DFT results

At the PBEsol level, ordered AlP0.8As0.2 (#119) shows a formation enthalpy of -0.54 eV per atom.
At the PET-OMat-S (machine-learned potential) level, TiV2TaC4 (R3m) shows an atomic volume of 9.9 Å³/atom.
At the HSE06 level, CoNi2Pd (R-3m) (remark: doubtful: the cells may be in different spin or electronic states, so their differences needn't come from the stated change) shows a net magnetization of 1.02 μB per atom.
Experimentally, unstrained LiNbO3 (trigonal, R3c) has a refractive index of 2.286 (at 633 nm). According to HSE06+BSE, ilmenite-type LiNbO3 (#148) (under biaxial strain of +1% in the (11-20) plane) has a lowest direct exciton binding energy of 1.003 eV, an optical gap (lowest bright exciton) of 4.593 eV and a refractive index at λ = 589 nm from the Bethe–Salpeter equation of 2.191.
At the SevenNet-0 (machine-learned potential) level, FeNi5Te6 (R-3) shows an atomic volume of 18.4 Å³/atom.
According to LDA, SrPb4Se2S3 (#71) has a harmonic mean of the directional hole effective masses of 0.146 m_0 and a ΔE_mix vs. Immm SrPb4Se5 and Immm SrPb4S5 of 15.53 meV per atom.
According to PBEsol, Mg6Ir2Au intermetallic (#164) has an incompressibility of 87 GPa.
According to r2SCAN, Zn4SeSPo2 (#82) has a harmonic mean of the directional hole effective masses of 0.182 m_0.
At the LDA level, ZrTaFeAl3 intermetallic (#160) shows an atomic volume of 15.0 Å³/atom.
At the BEEF-vdW level, SrAuSn (P4/nmm) shows a density of states within about 0.2 eV of the Fermi energy of 0.649 states/eV per atom.
According to HSE06, antiperovskite Lu3InN has a computed band gap of 0.00 eV.
At the PET-MAD-S 1.6 (machine-learned potential) level, La3Mg2Ga intermetallic (#164) shows a lowest q = 0 optical phonon frequency ν_opt (minus sign if imaginary) of 11.08 cm⁻¹.
According to PET-OMAD-S (machine-learned potential), the barium strontium magnesium phosphide BaSr3Mg2P4 (#8) has a θ_D from elastic constants of 299.9 K.
At the MACE-MPA-0 (machine-learned potential) level, Sn2GeSe3 (#156) (remark: doubtful) shows a G_Hill of 22.28 GPa, a modulus of elasticity (Hill average) of 58.37 GPa, a stiffness matrix element C11 of 78.86 GPa, a stiffness matrix element C12 of 29.29 GPa, a stiffness matrix element C13 of 43.66 GPa and a stiffness matrix element C33 of 70.57 GPa.
At the PBEsol level, CdSnSiO5 (#15) (under 4 GPa) (remark: without LO-TO splitting) shows a highest Γ-point phonon frequency of 948 cm⁻¹.
At the PBEsol level, the titanium tantalum antimonide TiTaSb (#139) (shear strain of +3.6% between the [001] and [110] directions) shows a lowest q = 0 optical phonon frequency ν_opt (minus sign if imaginary) of 95.13 cm⁻¹.
At the PBEsol level, MgBeGe2As4 (#82) (using the MgBeSn2As4 cell parameters) shows a lowest q = 0 optical phonon frequency ν_opt (minus sign if imaginary) of 86.47 cm⁻¹.
At the PET-OMAD-S (machine-learned potential) level, ordered AlP0.8Sb0.2 (#160) shows a lowest q = 0 optical phonon frequency ν_opt (minus sign if imaginary) of 45.71 cm⁻¹, an average lattice thermal conductivity at room temperature of 24.75 W/m-K, a κ_L (⊥ c, 300 K) of 31.71 W/m-K and an average κ_L at room temperature (isotopically pure) of 24.89 W/m-K.
According to HSE06, Ti2SeO (P-62m) has a formation enthalpy of -1.44 eV per atom.
According to optB86b-vdW, Ru2GeZn (#123) has a density of states within about 0.2 eV of the Fermi energy of 1.052 states/eV per atom and an average v_F of 3.563 10⁵ m/s.
At the MACE-MPA-0 (machine-learned potential) level, Sr2ScTaO6 (P4/mmm) shows an atomic volume of 13.7 Å³/atom.
At the SevenNet-l3i5+D3(BJ) (machine-learned potential) level, In6NP4As (#146) shows an incompressibility of 59 GPa.
According to CHGNet 0.3.0 (machine-learned potential), VGa intermetallic (#63) (under biaxial strain of -1.5% in the (001) plane) has a lowest q = 0 optical phonon frequency ν_opt (minus sign if imaginary) of 63.35 cm⁻¹.
According to DD-r2SCANH, CdSiF6 (#225) has a computed lowest direct bandgap of 12.16 eV.